niobium trialuminide (No. 139), stoichiometric composition, Strukturbericht D0_22 by r2SCAN + transition-state theory with r2SCAN vibrations (remark: this method missed its lab check on diffusion in compounds; leaves out a mechanism that could be faster; uses lower magnetic states in which it wasn't relaxed; a lower path may exist) → activation energy for net-transport (non-tracer) diffusion of Nb along the c axis at 300 °C 5.26 eV, log₁₀ of the c-axis Nb diffusivity for net mass transport (not the tracer diffusivity) in cm²/s at 100 °C -70.8, log₁₀ of the c-axis Nb diffusivity for net mass transport (not the tracer diffusivity) in cm²/s at 300 °C -46.0, log₁₀ of the c-axis Nb diffusivity for net mass transport (not the tracer diffusivity) in cm²/s at 400 °C -39.2, D<sub>0</sub> of Nb for net transport (not tracer), ∥ c 2 cm²/s, activation volume for net-transport (non-tracer) diffusion of Nb along the c axis 1.65 atomic volumes